With HSE06, we obtain for Mg2Cd2TeSe3 (C2) a transverse speed of sound in a polycrystal of 1.885 km/s and an elastic Debye temperature of 204.7 K.